DFT results

Formula; Space group; System; measured; Functional; Remark; Electron affinity (EA) [eV]
wurtzite InN; P63mc; (10-10) surface, 15.3 Å film; InN (P63mc): electron affinity 5.8 eV (approximate); PBE; -; 4.7
HZO; No. 4; (001) face, 15.9 Å film; -; PBE; -; 1.6
GeTe; -; (11-20) film, about 10 Å thick; -; PBE0@PBE; -; 3.7
AgTaS3; No. 63; (110) face, 9.7 Å film; -; WC; -; 5.2
hafnium silicate; No. 113; (100) face, 9.0 Å film; -; HSE06; -; 2.2
SnGe; R-3m; (11-20) surface, 4.4 Å film, hydrogen-capped; -; PBE; -; 3.6
Hf3ZrS4Se4; No. 156; freestanding sheet, 1 layer; -; PBE0@PBE; -; 4.3
Mo2S3Se; No. 12; freestanding sheet, 1 layer; -; LDA; doubtful; 3.9